Simulation summary

crystal & space group & functional & remark & excess enthalpy over a mechanical mixture of Cm GaAl$_{2}$P$_{2}$As and Cm GaIn$_{2}$P$_{2}$As [meV/atom] \\
\hline
Ga$_{2}$Al$_{3}$InP$_{4}$As$_{2}$ & #8 & GGA-PBE & doubtful: it includes the strain energy of another functional's geometry & 4.536 \\